Formula; Space group; Functional; Result
orthorhombic LaYIn₃; Cmcm, No. 63; r2SCAN meta-GGA; "La 5d partial density of states at the Fermi level per eV per La atom 0.76; La 4f partial density of states at the Fermi level per eV per La atom 0.086; Y 4d partial density of states at the Fermi level per eV per Y atom 0.98; In 5s partial density of states at the Fermi level per eV per In atom 0.027; In 5p partial density of states at the Fermi level per eV per In atom 0.25"
C10H12MoO2S4; P-1; r2SCAN+rVV10 shifted to the HSE06 gap; "long-wavelength index of refraction 2.22; ε_inf 4.93; real part of the complex refractive index at 589 nm 2.11; long-wavelength birefringence 0.536; optical birefringence at 589 nm 0.788; lowest photon energy with direct absorption coefficient α_dir ≥ 1 μm⁻¹ 1.74 eV"
orthorhombic Y₂Ru₃Sn₅; Ibam, No. 72; r2SCAN meta-GGA; "Sn 5p PDOS per atom integrated over occupied states 2.6; occupied Sn 5p band centre relative to E_F -3.43 eV"
tetragonal Ba₁₀MnRu₄O₂₀; I4/mmm, No. 139; HSE06 hybrid DFT; calculated band gap 0.00 eV
LaAlSe2; Pm; r2SCAN shifted to the HSE06 gap; "refractive index for 589 nm light polarised parallel to the b-axis 4.06; a-axis refractive index at 589 nm 4.42; refractive index along c* at a wavelength of 589 nm 4.54"
CsAgSnBr4; P21/m; r2SCAN+rVV10; cell volume per atom 33.8 A^3/atom
orthorhombic Sr₂PdZnGa₂; Ibam, No. 72; r2SCAN meta-GGA; "Sr 4d partial density of states at the Fermi level per eV per Sr atom 0.64; Pd 4d partial density of states at the Fermi level per eV per Pd atom 0.34; Zn 3d partial density of states at the Fermi level per eV per Zn atom 0.016; Ga 4s partial density of states at the Fermi level per eV per Ga atom 0.031; Ga 4p partial density of states at the Fermi level per eV per Ga atom 0.83"
NiIr2Zn5; I4/mmm; r2SCAN meta-GGA; density of states at the Fermi level 0.29 per eV per atom